cubic Al2CuPd (No. 225) by r2SCAN meta-GGA → energy of formation -0.57 eV/atom
orthorhombic Rh3CaGe2 (No. 74) by r2SCAN meta-GGA → volume 16.9 Å³/atom
orthorhombic PtMn2B2 (No. 65), spin-restricted by r2SCAN meta-GGA → calculated band gap 0.00 eV
monoclinic Ba4GeO3 (No. 11) by r2SCAN meta-GGA → volume 24.3 Å³/atom
monoclinic Hf7PdO16 (No. 15) by HSE06 hybrid DFT → calculated band gap with spin-orbit coupling 3.39 eV
trigonal Al19Co8Li9 (No. 162), compare: mixture by RPBE against the same mixture relaxed again → energy in RPBE above the mixture of its competing phases 31 meV per atom
orthorhombic Ir3Os3Re (No. 57) by r2SCAN meta-GGA → shear modulus 228 GPa, Young's modulus 576 GPa
cubic Co8Fe3TiGe4(110) surface (No. 221) by r2SCAN meta-GGA (remark: on the TiFeCo4Ge2 side of (110), with the saddle 0.36 eV below the gas) → barrier to splitting gaseous NH3 in r2SCAN 0.00 eV
cubic Mn5As4 (No. 215) by r2SCAN meta-GGA → largest atomic moment 3.97 μB, magnetisation 0.94 T, size of the spin polarisation at Fermi level 59 %
tetragonal GaIn3Pt4Nb3Ta (No. 111) by r2SCAN+rVV10 → net moment 0.00 μB/atom
hexagonal Ti4C3Te (No. 194) by r2SCAN meta-GGA → energy of formation -0.86 eV/atom
trigonal TiHfPt2Ba4O12 (No. 164) by HSE06 hybrid DFT → calculated band gap 3.62 eV
SrCa2N2 (Pbcn), (001) surface by r2SCAN+U → surface energy 0.75 J/m2
trigonal Ta4Sr5O15 (No. 165) by a learned potential, on slabs that it relaxed and DFT didn't → mean surface energy of the equilibrium shape, from slabs that a learned potential relaxed and DFT didn't 1.22 J/m², share of the equilibrium shape on its main form of face, from slabs that a learned potential relaxed and DFT didn't 29 %, flatness of the equilibrium shape, from slabs that a learned potential relaxed and DFT didn't 1.34, elongation of the equilibrium shape, from slabs that a learned potential relaxed and DFT didn't 1, sphericity of the equilibrium shape, from slabs that a learned potential relaxed and DFT didn't 0.93
tetragonal Ni2Sm2Si2I (No. 139) by r2SCAN meta-GGA (remark: 4f moments left out) → net moment 0.00 μB/atom
LiNiSn (P21/m) by r2SCAN meta-GGA → net moment 0.00 μB/atom
monoclinic NbAl6CuBa16Sb8S40 (No. 8) by HSEsol → volume 26.3 Å³/atom
tetragonal Ta2HfY2Ge4 (No. 76) by r2SCAN meta-GGA → mean energy of a set of vacancies 2.27 eV
triclinic Li3Cu(C6H4O3N)4·4H2O (No. 1) by r2SCAN+D4 → volume 9.4 Å³/atom
SbO(AsO4) (P212121) by r2SCAN, without spin-orbit coupling, averaged at 300 K, over all directions → mean hole mass 7.52 mₑ
rhombohedral Be17Nb2 (No. 166) by r2SCAN meta-GGA → volume 8.8 Å³/atom
monoclinic B5C6N5 (No. 9) by a fit to the RPA's screening (on r2SCAN's bands) → inverse range of the screening 1.28 Å⁻¹
hexagonal Ni2Pr2I(0001) surface (No. 194) by RPBE → adsorption energy of O by RPBE -2.04 eV, adsorption energy of C by RPBE 2.55 eV, adsorption energy of C less that of O by RPBE 4.59 eV
orthorhombic CdCuLiGeS4 (No. 33) by r2SCAN meta-GGA → energy of formation -0.74 eV/atom